Simulation summary

Q: What does DFT-r2SCAN give for Sc10Mg5B12F3 (P31m, no. 157) (remark: the magnetic order is undecided)?
A: The magnetic moment is 0.02 μB per atom.

Q: What does DFT-r2SCAN give for BaTi8NbGa26AlO5 (Amm2, no. 38)?
A: The density is 6.57 g/cm³, the energy above competing phases is 109 meV/atom, the cohesive energy is 4.12 eV/atom and the states at Fermi level is 0.25 per eV per atom.

Q: What does r2SCAN+rVV10 give for VTe4 (P4/mcc)?
A: The density-of-states mass of the electrons is 1.26 mₑ, the density-of-states mass of the holes is 4.22 mₑ, the electrons' least distance to the next band, among the states near their edge is 0.47 eV, the electron mass in the lightest direction is 0.35 mₑ, the electron mass in the heaviest direction is 1.79 mₑ and the distance from the electrons' edge to the other spin's is 0.00 eV.

In the lab, Cr2GeC (MAX phase, P63/mmc) shows a bulk modulus of 182 GPa.
Task: estimate the DFT-r2SCAN result for Cr2GeC (R-3m).
Answer: bulk modulus 133 GPa

Q: What does r2SCAN+rVV10 give for a (0001)-oriented surface of NaLi11Cu6Sn6 (P3m1, no. 156)?
A: The surface energy is 0.53 J/m².

Q: What does r2SCAN+rVV10 give for Li2NiTeO6 (Pnn2, no. 34)?
A: The magnetic moment is 0.00 μB per atom.

Task: estimate the the study of doping limits (r2SCAN, against HSE06's band edges) result for chalcopyrite MgSnP2.
Answer: p-type doping limit above the valence-band top 0.65 eV, n-type doping limit below the conduction-band bottom 0.18 eV and lower doping limit 0.18 eV

Q: What does r2SCAN+rVV10 give for Na2Ge(OH)6 (sodium hexahydroxogermanate) (R-3, no. 148)?
A: The density is 2.95 g/cm³, the energy above competing phases is -11 meV/atom and the cohesive energy is 3.95 eV/atom.

Q: What does r2SCAN+rVV10 give for YSn2O3Cl (P4/nmm, no. 129)?
A: The density is 5.72 g/cm³, the energy above competing phases is 37 meV/atom and the cohesive energy is 5.33 eV/atom.

Task: estimate the DFT (LDA) result for Sc9Bi5O5 (P4/n, no. 85) (compare: mixture).
Answer: volume in LDA 18.52 Å³ per atom and formation energy in LDA -2.160 eV per atom

Task: estimate the a learned potential, on slabs that it relaxed and DFT didn't result for Bi2Zr5O13 (P21/c) (face: (1 7 -1)).
Answer: mean surface energy of the equilibrium shape, from slabs that a learned potential relaxed and DFT didn't 0.77 J/m², share of the equilibrium shape on its main form of face, from slabs that a learned potential relaxed and DFT didn't 54 %, flatness of the equilibrium shape, from slabs that a learned potential relaxed and DFT didn't 2.87, elongation of the equilibrium shape, from slabs that a learned potential relaxed and DFT didn't 1.11, sphericity of the equilibrium shape, from slabs that a learned potential relaxed and DFT didn't 0.76 and share of the equilibrium shape on {17−1}, from slabs that a learned potential relaxed and DFT didn't 18 %

Q: What does the study of a defect (r2SCAN, against HSE06's band edges) give for the H interstitial (H_{i}) in MgZn2Be2Te5 (C2, no. 5)?
A: The defect's formation energy in mid-gap, under the growth that favours it is 1.48 eV.